crystal & symmetry & case & method & remark & result \\
\hline
RaMn2Bi2 & I4/mmm & neutral Bi vacancy, 25-atom cell, from the pure elements & r2SCAN & doubtful: it includes the strain energy of another functional's geometry & E_f 2.3 eV \\
intermetallic InGa₄Bi & - & (112̄0)-oriented film, about 7 Å thick & N12 & - & workfunction 3.7 eV \\
CdMgSSe & Cm & - & r2SCAN & - & calculated bandgap 2.0 eV \\
Ni2AuGa & P4/mmm & Ge substituting for Ga, 1 in 8 & PBEsol & - & substitution energy E_sub 0.3 eV \\
CsKNa₂Te₂ (cesium potassium sodium telluride) & P3̄m1 & (101̄0) surface plane, 4.6 Å film & HSE06 & - & surface energy per unit area 0.4 J/m2 \\
Ca₆PtO₈ (calcium platinum oxide) & Fm3̄m & - & HSE03 & - & calculated largest eigenvalue gap in the neighborhood of the Fermi level 3.325 eV; calculated energy of the lowest unoccupied state relative to the highest occupied state 3.325 eV \\
Mg₂Ga₃AlO₈ (magnesium gallium aluminum oxide) & C2/m & neutral Mg vacancy, 28-atom cell, from the pure elements & optB88-vdW & doubtful: it includes the strain energy of another functional's geometry & E_f 9.1 eV \\
intermetallic Hf₃PdNi₂Al₃ (101̄0) & P6̄2m & 6.0 Å film & HSE06 & doubtful: it includes the strain energy of another functional's geometry & surface energy per unit area 2.4 J/m2 \\